one V atom on free-standing monolayer 1H-WS2 with a vacancy of one W and three of its S neighbours (cut from the upper face), where it lands from above by r2SCAN+rVV10 -> electrons lost by V according to Bader charge analysis 1.19 e, Hirshfeld atomic spin moment, V 0.37 μB, total magnetic moment 1 μB, shortest V–S interatomic distance 2.26 Å, shortest V–W interatomic distance 2.96 Å
AlTiN₂ (space group I4₁/amd, tetragonal), substitutional vanadium on the Ti site, an ordered alloy by r²SCAN -> QTAIM atomic charge q(V) 1.56 e, V site moment, m(V) 1.69 μB, V_rel -0.7 Å3, d_min(V-N) 2.09 Å
RuAl (space group Pm-3m), V migration by the vacancy mechanism, starting from V on Ru's site and a vacancy of Ru, whose lowest pair has V moved to Al's site by r²SCAN -> QTAIM (Bader) net atomic charge of V at the saddle point 1.02 e, magnetic moment of V at the transition state 0 μB, saddle-point relaxation volume 5.7 Å3, closest V-Ru contact in the saddle-point configuration 2.29 Å, closest V-Al contact in the saddle-point configuration 2.74 Å
Al₂Au (space group Fm3̄m, cubic), substitutional vanadium on the Al site by r²SCAN -> QTAIM atomic charge q(V) 1.14 e, V site moment, m(V) 2.29 μB, V_rel 2.0 Å3, d_min(V-Au) 2.62 Å, d_min(V-Al) 3.00 Å
one V atom on an unsupported 1H-MoS₂ monolayer in which a single Mo is replaced with Nb, where it lands by r2SCAN+rVV10 -> electrons lost by V according to Bader charge analysis 1.07 e, Hirshfeld atomic spin moment, V 3.14 μB, total magnetic moment 4 μB, shortest V–S interatomic distance 2.35 Å, shortest V–Nb interatomic distance 2.97 Å
W₂C (space group P3̄1m, trigonal), substitutional vanadium on the W site by r²SCAN -> QTAIM atomic charge q(V) 1.22 e, V site moment, m(V) 0 μB, V_rel -2.3 Å3, d_min(V-C) 2.05 Å
Ta4N5 (space group I4/m), interstitial V by r²SCAN -> QTAIM atomic charge q(V) 1.45 e, V site moment, m(V) 1.73 μB, V_rel 4.1 Å3, d_min(V-N) 2.16 Å
Al₃Ti (space group I4/mmm, tetragonal), substitutional vanadium on the Al site, the lowest of the inequivalent sites by r²SCAN -> QTAIM atomic charge q(V) 0.06 e, V site moment, m(V) 0 μB, V_rel -1.8 Å3, d_min(V-Ti) 2.72 Å, d_min(V-Al) 2.84 Å